Calculated properties

According to r²SCAN+rVV10, an F atom (bonded to C; one of 6 alike) of intact adsorbed hexafluoroacetylacetone (enol) on Ru(0001) with one hcp-bound O atom per four top-layer Ru atoms (2×2 periodicity) (areal coverage of 0.99 per square nanometer) has an interatomic distance between bonded F and C atoms of 1.34 Å and a z coordinate relative to the highest non-hydrogen atom of the slab without adsorbate of 2.8 Å.

At the r²SCAN+rVV10 level, one HCl molecule in non-crystalline SiO₂ (bottleneck of one cell, ring = 9 Si + 9 O, d(bottleneck center–nearest atom) = 2.05 Å in the unperturbed host, guest–host d_min = 1.70 Å for H···O) (remark: a learned potential made the glass) shows a length of the jump through the saddle point of 5.9 Å, a greatest start-to-end displacement of an atom of the glass matrix in the activated hop of 0.5 Å, a migration energy Em for that individual jump from its shallower side, computed with coarser settings of 1.38 eV and an activation energy for that single hop out of the deeper well (coarser computational settings) of 1.69 eV.

At the HSE06 on r²SCAN geometries level, an O atom (bonded to 4 In at 2.12 to 2.30 Å) in amorphous In-Ga oxide (In:Ga = 1:1) (defect-free, quenched sample 3) (remark: such values missed their lab check; a learned potential made the glass) shows a ¹⁷O quadrupolar coupling constant C_Q of 1.56 MHz.

At the harmonic transition-state theory on rev-vdW-DF2 level, the elementary step CHNH* → CNH* + H* on the N-terminated (10-11) surface of ε-phase TaN (remark: this method missed its lab check on barriers) shows a log10 of the rate constant of the forward reaction in s⁻¹ at 200 °C of -1.5, a log10 of the rate constant of the forward reaction in s⁻¹ at 300 °C of 1.1, a log10 of the rate constant of the forward reaction in s⁻¹ at 400 °C of 3.0 and a log10 of the site-normalized backward rate constant in s⁻¹ at unit coverages, 300 °C of 2.1.

At the r²SCAN+rVV10 level, the etch step (*Si)2(*SiF)Si• + NF3(g) → (*Si)2(*SiF)SiF + NF2(g) (the dangling bond taking F from NF3) on fluorine-passivated Si(100)-2×1 surface with one fluorine atom on each dimer atom (in-plane cell area of 1.18 nm²) shows a new Si-F bond length in the product of 1.60 Å.

According to harmonic transition-state theory on RPBE//rev-vdW-DF2, H₂ dissociation (H₂* → 2 H*) on Mo(110) with 2.7 preadsorbed N(CH₃)₂ per nm² (A = 1.12 nm²) has a log10 of the site-normalized backward rate constant in s⁻¹ at unit coverages, 300 °C of 4.2 and a base-10 logarithm of the reaction probability per incident gas molecule at 300 °C, if not blocked by the layer of -0.3.

According to RPBE on r²SCAN+rVV10 geometries, a short-circuited V(001)/KNbO₃(001)/V(001) capacitor with a tetragonal P4mm film (17 cation planes with NbO₂ outermost, V in the bcc structure strained to the film's in-plane cell, sharp-interface monodomain model) (remark: the same calculation in HSE06 missed its lab check; the electrode is strained by up to 5.8%; sensitive to spin; carriers spilled into the film in r2SCAN+rVV10, so barriers and fields reflect a pinned band edge, not the interface) has an electron SBH at the interface on the tail side of the polarization vector of 0.38 eV, an n-type Schottky barrier with polarisation pointing towards the interface of -0.33 eV, a hole Schottky barrier height with polarization pointing away from the interface of 1.26 eV and a hole barrier height for polarization directed toward the interface of 1.97 eV.

At the HSE06 on r²SCAN geometries level, an O atom (bonded to 4 In; 2.95 Å from the defect) at an O vacancy (charge 0; the missing O was bonded to 3 In; nearest metals In at 1.4 Å, In at 2.1 Å, In at 2.4 Å, In at 3.3 Å and In at 3.3 Å) in amorphous ternary oxide containing indium and zinc in a mole ratio of 2 to 1 (remark: such values missed their lab check; a learned potential made the glass) shows a ¹⁷O quadrupolar coupling constant C_Q of -2.50 MHz.

At the DFT-r2SCAN level, an unsupported 0.61-nm-thick nanosheet with (100) faces, made of cubic scandium trialuminide (Pm-3m) (ordered array of 6 nitrogen adatoms per nm² on the upper face of 3 atomic layers ending in aluminum on both sides) (remark: this method missed its lab check on elements' work functions) shows an electron work function W, mean of the top and bottom sides of 4.35 eV.

According to DFT-HSE06, a substitutional K impurity at the Al site (K_Al) in 2H-aluminum nitride (most stable geometry for each charge state) (remark: not checked against measurements) has a minimum eigenvalue of the elastic dipole tensor P(q = -2), electron chemical potential at the VBM (positive for a defect that expands the host) of 8.7 eV, a second-largest principal value of the elastic dipole tensor Pij at q = -2 with the Fermi level at the valence band edge (positive sign for expansion) of 31.5 eV and a maximum principal elastic dipole, charge -2, EF − E_VBM = 0 (positive for expansion) of 31.5 eV.

At the RPBE on rescaled r²SCAN geometries level, a free-standing 0.89 nm thick (111) film of Ir (Fm-3m) (4 atomic layers, 300 K, current along [10-1]) (remark: not checked against measurements) shows a ballistic conductance per unit width for a Fermi level shift of -0.2 eV of 20.8 G₀/nm, a ballistic conductance per unit width for a Fermi level shift of -0.1 eV of 20.1 G₀/nm, a ballistic conductance per unit width for a Fermi level shift of +0.1 eV of 18.8 G₀/nm and a ballistic conductance per unit width for a Fermi level shift of +0.2 eV of 19.2 G₀/nm.

At the HSE06 on r²SCAN geometries level, an In atom (neighbours O at 2.12, 2.18, 2.22, 2.36 and 2.41 Å; H at 2.16 Å; nearest metal Ga at 2.93 Å; 2.11 Å from the defect) at an O vacancy holding one H (charge 0; as H on metal; the missing O was bonded to 1 In, 1 Ga and 2 Zn; nearest metals Zn at 1.7 Å, In at 2.1 Å, Ga at 2.3 Å, Zn at 2.4 Å and In at 3.4 Å) in amorphous InGaZnO₄ quenched at 270 K/ps (remark: a learned potential made the glass; it may ionize in a larger cell; this form is never the stable one in HSE06) shows a Ns↑ − Ns↓ in the atom's PAW sphere of 0.072 electrons, a spin-up minus spin-down p occupancy of the atom's PAW sphere of 0.049 electrons and a d contribution to the atomic spin moment inside the PAW sphere of 0.008 electrons.

At the LC-ωPBE-D3(BJ)/SMD//B3LYP-D4 level, the aqueous cleavage of the Sn-O bond of Sn(OH)3-OGa(OH)2(H2O) (a cluster model of an oxide of In, Ga, Zn or Sn, such as IGZO or ITO) by H2O2 (keeping its O-O bond) (microsolvated by 3 extra waters, 1 mol/L etchant, metal binds the entering ligand first) (remark: this method missed its lab check; includes the metal's uptake of water; the metal may hold too few waters; forms with a further bridge, which can be much lower, were left out) shows a ΔG of the reactant complex vs. separated reactants (25 °C) of -55.4 kJ/mol, a ΔG_TS1 relative to the sum of the isolated reactants (Sn–O bond making, T = 25 °C) of -4.5 kJ/mol, a ΔG(INT1) at 25 °C relative to separated reactants (scissile bond intact, incoming non-water ligand coordinated to the metal) of -17.2 kJ/mol, a relative Gibbs energy of TS2 (2 H transfers, 25 °C, separated reactants = 0) of -13.3 kJ/mol, a Gibbs free energy of the second intermediate (bond intact, new non-water ligand on the metal) relative to the separated reactants at 25 °C of -57.8 kJ/mol and a ΔG(separated reactants → TS3) at 25 °C with 2 H transfers in TS3 of -9.6 kJ/mol.

According to LAK on r²SCAN geometries, an O atom (neighbours Ga at 1.81 Å (which has 3 O), Zn at 1.99 Å (4 O), Zn at 2.11 Å (4 O), In at 2.30 Å (6 O); 3.06 Å from the defect) at an O vacancy (charge +1; the missing O was bonded to 1 In and 2 Ga; nearest metals Ga at 1.8 Å, Ga at 1.8 Å, In at 2.3 Å, Zn at 3.1 Å and Ga at 3.4 Å) in In-Ga-Zn oxide (amorphous, 1:1:2 metal atomic ratio) (remark: a learned potential made the glass; this form is never the stable one in HSE06) has a Ns↑ − Ns↓ in the atom's PAW sphere of 0.003 electrons and a spin-up minus spin-down p occupancy of the atom's PAW sphere of 0.048 electrons.

According to ωB97M(2) with measured sublimation enthalpies and rev-vdW-DF2's formation energy of the solid, the reaction Ta(CH3)3Cl2(g) + 25/2 SiH2Cl2(g) → TaSi2(s) + 15/2 SiHCl3(g) + 3 SiH3CH3(g) + 2 H2(g) + 9/2 HCl(g) (remark: the same calculation in ωB97M-V missed its lab check) has a heat of reaction at 298 K (ΔH) of -0.34 eV.

At the HSE06 on r²SCAN geometries level, Cd-site Zn at the (111) ISF in cubic cadmium telluride (F-43m) (q = 0) (remark: not checked against measurements) shows a segregation energy at the site closest to the fault plane (negative = bound) of 0.009 eV and a segregation energy at the lowest-energy site near the fault (negative = bound) of 0.002 eV.